Simulation summary

Mn at the Ga position in monoclinic Ga2O3 (uncharged, at the octahedral gallium position, 4 unpaired e⁻) was studied in DFT (r2SCAN), where its off-centre shift of manganese relative to the lattice site equals 0.02 Å.